DFT results

According to HSE06, Ru incorporated on the Nb sublattice (RuNb) in Nb2C [P-3m1] (1 of 18 replaced) has a ΔE_sub of 1.39 eV.
According to PBEsol, YInGaN3 [P2_1] has a Hill shear modulus of 46.80 GPa, an E_Hill of 126.4 GPa, a Poisson's ratio νH in the Hill approximation of 0.351, a longitudinal sound velocity vl (polycrystalline) of 5.824 km/s and a transverse acoustic velocity vT in polycrystalline form of 2.792 km/s.
According to r²SCAN, Mn substituting for Ti in K2TiNbO6 [P4mm] (1 in 4) has a length of lattice vector a of 3.781 angstrom, a cell parameter along the c axis of 10.02 angstrom, a mean dopant-site bond length (CN = 6) of 2.023 angstrom and a per-atom volume change ΔV/V0 of 13.53 %.
At the r²SCAN+D3(BJ) level, a neutral missing Pt atom (VPt) in Zr3Pt4Sb4 [I-42m] (33-atom supercell, elemental reference states) shows an energy of formation of 2.42 eV.
At the r²SCAN+SOC level, a (001) slab of ZrPdSb [Pnma] (t_film = 15.8 Å) shows a N(E) within ~0.2 eV of EF of 0.532 states/eV per atom.
At the HSE12 level, a (001) film of CaIn2Ir4Sn4 (about 14 Å thick (on the ordered crystal's own axes), with Si for the outermost Sn) (remark: doubtful) shows a work function φ of 4.94 eV.
According to rev-vdW-DF2, B incorporated on the Si sublattice (BSi) (next to 4 Si) in GeSi2 [P2/m] (12.5% B-doped) has a calculated HOMO-LUMO energy gap ΔEHL of 0.000 eV.
According to r²SCAN, the (010) surface of MnFe4Ni [Amm2] (5.7 Å film) (remark: doubtful) has a surface formation energy of 2.30 J/m2.
According to r²SCAN0, ordered Sc0.75Al0.25N [P-43m] has a volume of 13.3 Å3/atom.
According to vdW-DF-cx, Zr3NiLiCuAl3 [P-62c] has a N(E) within ~0.4 eV of EF of 0.623 states/eV per atom.
According to HISS, BaMgS2 [Pmmn] has a calculated band gap of 3.61 eV.
At the PBEsol level, a (11-20) slab of ordered Cd0.6Zn0.4Se0.4Te0.6 [R3m] (t_film = 4.4 Å) shows a CBM depth below vacuum of 3.49 eV.
At the LDA level, a (110) slab of Sc4PS4 [I4/m] (t_film = 11.5 Å) shows a work function φ of 4.00 eV.
According to HSE06, Mn5Fe2 [C2/c] has a N(E) within ~0.4 eV of EF of 0.772 states/eV per atom.
According to mBEEF, a neutral missing Co atom (VCo) in TiCoSi [P4/nmm] (24-atom supercell, elemental reference states) has an energy of formation of 2.35 eV.
According to r²SCAN, a neutral missing Ag atom (VAg) (site 2 of 3) in PdAu4Ag5 [P4/mmm] (40-atom simulation cell) has an average outward movement of the atoms coordinating the defect site of -0.041 angstrom and a maximum change in position of a host atom of 0.079 angstrom.